We ran OFR2 on CuAgAl2S2Te2 [C2] (P1 order with 50% unlike pairs) (remark: doubtful) and found that its hole mass (harmonic mean over directions) is 0.593 m_e.
When ScInN2 [P3m1] (-3.6% uniaxial strain along [0001]) is calculated with r2SCAN+rVV10, the hole mass (harmonic mean over directions) is 0.560 m_e.